When Cd2Mg2Te3S in #8 is calculated with SOGGA, the mean atomic volume is 30.6 Å^3/atom.
When a neutral lanthanum vacancy (16-fold site) in Ni2PtLa in #12 (36-atom supercell, elemental reference states) is calculated with PBEsol (remark: doubtful: it relaxed to a cell whose proportions differ from the given one's by over 8%), the formation energy is 2.58 eV.